DFT results

At the r2SCAN with HSE06 band edges level, Mn on Zr's site in monoclinic ZrO2 (space group P21/c) (in the growth that favours it most, with chemical potentials relative to the elements of -2.88 eV for Mn and -7.92 eV for Zr) (remark: not checked against measurements) shows an E_form at the VBM (q = +2) of 0.17 eV, an E_form at the VBM (q = +1) of 0.63 eV, an E_form at the VBM (q = 0) of 1.33 eV, an E_form at the VBM (q = -1) of 3.76 eV, an E_form at the VBM (q = -2) of 6.78 eV and a formation energy with the Fermi level at midgap of 1.15 eV. At the r2SCAN+rVV10 with HSE06 band edges level, P on S's site in 2H-WS2 (space group P63/mmc) (in the growth that favours it most, with chemical potentials relative to the elements of -0.39 eV for P and -1.13 eV for S) (remark: not checked against measurements) shows an E_form at the VBM (q = -1) of 1.28 eV and a formation energy with the Fermi level at midgap of 0.49 eV. According to HSE, interstitial Zn in BN (space group F-43m) (with the pure elements as reservoirs) (remark: a lower state may be missing; the guest may have taken a host atom's site; not converged with the cell's size; not checked against measurements) has an E_form at the VBM (q = -1) of 19.32 eV and an E_form at the VBM (q = -2) of 24.23 eV. According to r2SCAN with HSE06 band edges, B on Ga's site in beta-Ga2O3 (space group C2/m) (on the 4i site with 4 O neighbours at a mean 1.85 Å, in the growth that favours it most, with chemical potentials relative to the elements of -1.44 eV for B and -0.17 eV for Ga) (remark: not checked against measurements) has an E_form at the VBM (q = +2) of 0.06 eV, an E_form at the VBM (q = 0) of 1.05 eV and a formation energy with the Fermi level at midgap of 1.05 eV. According to r2SCAN with HSE06 band edges, interstitial Ru in cubic BAs (space group F-43m) (in the growth that favours it most, with chemical potentials relative to the elements of -1.35 eV for Ru) (remark: a lower state may be missing; the defect may not keep this charge in a larger cell; not checked against measurements) has an E_form at the VBM (q = -2) of 10.28 eV. At the r2SCAN with HSE06 band edges level, B_Al in normal spinel magnesium aluminate (in the growth that favours it most, with chemical potentials relative to the elements of -5.1 eV for B and -6.71 eV for Al) (remark: not checked against measurements) shows an E_form at the VBM (q = 0) of 2.89 eV, an E_form at the VBM (q = -1) of 9.79 eV, an E_form at the VBM (q = -2) of 16.65 eV and a formation energy with the Fermi level at midgap of 2.89 eV. According to r2SCAN with HSE06 band edges, W_Ga in 3C-gallium phosphide (in the growth that favours it most, with chemical potentials relative to the elements of -0.43 eV for W and -0.64 eV for Ga) (remark: not checked against measurements) has an E_form at the VBM (q = -3) of 9.45 eV and a formation energy with the Fermi level at midgap of 2.82 eV. According to r2SCAN with HSE06 band edges, In_Ca in cubic calcium fluoride (in the growth that favours it most, with chemical potentials relative to the elements of 0 eV for In and -5.21 eV for Ca) (remark: a lower state may be missing; an unsure finite-size correction; not checked against measurements) has an E_form at the VBM (q = -5) of 44.65 eV. At the r2SCAN with HSE06 band edges level, Cr on Sc's site in ScAl7N8 (space group Cm) (an ordered alloy, in the growth that favours it most, with chemical potentials relative to the elements of 0 eV for Cr and -2.56 eV for Sc) (remark: the host itself is unstable; the chemical potentials are unsure; an unsure finite-size correction; not checked against measurements) shows an E_form at the VBM (q = +3) of -4.03 eV. According to r2SCAN+rVV10 with HSE06 band edges, Ti on Ga's site in zinc-blende GaSb (space group F-43m) (in the growth that favours it most, with chemical potentials relative to the elements of -1.04 eV for Ti and -0.25 eV for Ga) (remark: an unsure finite-size correction; the defect may not keep this charge in a larger cell; not checked against measurements) has an E_form at the VBM (q = -2) of 4.06 eV. According to r2SCAN with HSE06 band edges, C on O's site in HfZrO4 (space group P-1) (an ordered alloy, on the 2i site with 1 Hf + 2 Zr + 1 O neighbours at a mean 2.20 Å, in the growth that favours it most, with chemical potentials relative to the elements of 0 eV for C and -4.62 eV for O) (remark: not checked against measurements) has an E_form at the VBM (q = +3) of -4.22 eV, an E_form at the VBM (q = +2) of -1.31 eV, an E_form at the VBM (q = +1) of 1.50 eV, an E_form at the VBM (q = 0) of 4.47 eV, an E_form at the VBM (q = -1) of 7.53 eV and an E_form at the VBM (q = -2) of 10.92 eV. According to r2SCAN with HSE06 band edges + a hydrogenic model with r2SCAN's band mass, Cl_i in B20 ruthenium monosilicide (in the growth that favours it most, with chemical potentials relative to the elements of -1.47 eV for Cl) (remark: an unsure finite-size correction; a lower state may be missing; not checked against measurements) has an E_form at the VBM (q = 0) of 9.06 eV.